SrB2S4 (Cccm) was studied in DFT (PBEsol) (remark: without LO-TO splitting), where its highest-frequency Γ mode without LO–TO splitting equals 796 1/cm.
Ca2Rh3Co (R-3m) was studied in DFT (r2SCAN) (remark: without LO-TO splitting), where its highest-frequency Γ mode without LO–TO splitting equals 258 1/cm.